| compound | space group | system | functional | remark | result |
|---|---|---|---|---|---|
| NaCuAl2Se4 | I-4, tetragonal | - | GGA-PBEsol | - | modulus of rigidity (Hill average) 15.23 GPa; aggregate Young's modulus Y (VRH) 41.74 GPa; elastic stiffness c11 71.98 GPa; elastic stiffness c12 44.61 GPa; elastic stiffness c13 47.11 GPa |
| GeSi10C | P3m1, trigonal | -3% biaxial strain in the (0001) plane | SOGGA | - | V/N 17.6 Å3/atom |
| TlInRuH6 | P312, trigonal | - | GGA-PBEsol | - | lowest q = 0 optical phonon frequency ν_opt (minus sign if imaginary) 53.35 cm⁻¹ |
| MoNi2 | C2/c, monoclinic | - | GGA-PBEsol | - | lattice constant a 7.769 Å; cell parameter along the b axis 4.383 Å; cell length c 4.946 Å; crystal density 9.909 g/cm³; mean nearest-neighbor separation 2.524 Å; ∠(a, c) of the conventional cell 121.9 deg |
| GaAlBP3 | P3m1, trigonal | - | GGA-PBEsol | - | speed of sound (shear waves, polycrystal) 4.330 km s⁻¹; Θ_D (elastic) 553.3 K |
| RhNi2Zn3 | P4/mmm, tetragonal | - | HISS | - | density of states within about 0.2 eV of the Fermi energy 0.218 states/eV per atom |
| BeZn3Se2STe | Cm, monoclinic | - | r²SCAN | - | CBM effective mass 0.21 m₀ |
| Mg2Ge2As3P | C2, monoclinic | - | HSE | - | computed bandgap energy 1.79 eV |
| InPOTeSe2 | P1, triclinic | - | DD-RSH-CAM | - | computed smallest direct gap 2.832 eV |
| ZrTaSnSe6 | P3m1, trigonal | - | vdW-DF-cx | doubtful: it includes the strain energy of another functional's geometry | formation energy per atom -0.80 eV/atom |
| In2Bi3SbTe2 | P1, triclinic | - | PET-OMat-S (machine-learned potential) | - | modulus of rigidity (Hill average) 12.57 GPa; aggregate Young's modulus Y (VRH) 31.50 GPa; maximum zone-centre phonon frequency ω_max of the modelled cell 141.7 cm⁻¹; E_mix (ref. InSb2Te and InBi2Te, both P-1) -2.243 meV/atom; ν_H 0.253; longitudinal wave speed c_L in a polycrystal 2.254 km s⁻¹ |
| Cd4Zn2STe5 | P3m1, trigonal | - | GGA-PBEsol | - | formation energy per atom -0.37 eV/atom |
| Ta4Al3GaB4 | Cm | - | SG4 | - | V/N 12.4 Å3/atom |
| Hf5S | C2/m, monoclinic | - | r²SCAN | - | formation energy per atom -0.30 eV/atom |
| BaMnO2 | Cmcm | on the lattice of BaCuO2 | r²SCAN | - | lowest q = 0 optical phonon frequency ν_opt (minus sign if imaginary) 66.51 cm⁻¹ |
| AgInGeO4 | I-4, tetragonal | - | DD-RSH-CAM | - | computed smallest direct gap 4.146 eV |